First-principles data

Q: What does HSE06 hybrid DFT give for Cu6TaNbTe8 (No. 115)?
A: The optical birefringence at a wavelength of 248 nm based on the HSE06 electronic structure is 0.003 and the 248 nm refractive index calculated with the HSE06 hybrid functional is 2.18.

Task: estimate the HSE06 hybrid DFT result for ScGa3N4 (Cm).
Answer: optical birefringence at a wavelength of 248 nm based on the HSE06 electronic structure 0.052 and 248 nm refractive index calculated with the HSE06 hybrid functional 2.74

Task: estimate the HSE06 hybrid DFT result for V2WO8 (No. 8).
Answer: optical birefringence at a wavelength of 248 nm based on the HSE06 electronic structure 0.757 and 248 nm refractive index calculated with the HSE06 hybrid functional 2.69

Task: estimate the HSE06 hybrid DFT result for wurtzstannite copper zinc silicon selenide.
Answer: optical birefringence at a wavelength of 248 nm based on the HSE06 electronic structure 0.166 and 248 nm refractive index calculated with the HSE06 hybrid functional 2.88

Task: estimate the HSE06 hybrid DFT result for wurtzite-stannite Cu2MgSiS4.
Answer: optical birefringence at a wavelength of 248 nm based on the HSE06 electronic structure 0.189 and 248 nm refractive index calculated with the HSE06 hybrid functional 3.13

Task: estimate the HSE06 hybrid DFT result for YCuTe2 (No. 10).
Answer: optical birefringence at a wavelength of 248 nm based on the HSE06 electronic structure 0.321 and 248 nm refractive index calculated with the HSE06 hybrid functional 2.43